| Crystal | Space group | System | Functional | Remark | Result |
|---|---|---|---|---|---|
| ZrBr2I2 | P-1 | Ta-on-Zr substitution (Ta_Zr), site fraction 1/6 | HSE06+D3(BJ) | - | computed gap between the highest occupied and lowest unoccupied levels 1.456 eV; total magnetic moment per cell 1 μB; maximum atom-resolved spin moment 0.648 μB |
| ZrRuIrAl | F-43m | neutral Zr antisite on the Ru site (Zr_Ru), calculated in a cell of 32 atoms | mBJ | doubtful: the moment doesn't fit the electron count, so bands are partly filled on this k-mesh | computed gap between the highest occupied and lowest unoccupied levels 0.000 eV |
| AgBC4N4 | P-43m | Br-on-N substitution (Br_N), site fraction 1/16 | HSE | - | computed gap between the highest occupied and lowest unoccupied levels 2.463 eV |
| InSb | P3m1 | Mo-on-In substitution (Mo_In), site fraction 1/18 | GGA-PBEsol | doubtful: the moment doesn't fit the electron count, so bands are partly filled on this k-mesh | computed gap between the highest occupied and lowest unoccupied levels 0.000 eV |